Within r2SCAN+rVV10, quasi-harmonic to first order, stannite Cu2ZnSiTe4 (I-42m) is found to have a r2SCAN average linear TEC in the range 300–1000 K of 9.8 10⁻⁶/K, a constant-volume thermal pressure coefficient at 300 K from the r2SCAN functional of 1.65 MPa/K, a r2SCAN-calculated mean Grüneisen constant at 300 K of 1.10 and a r2SCAN-calculated average linear thermal expansivity at T = 300 K of 9.3 10⁻⁶/K.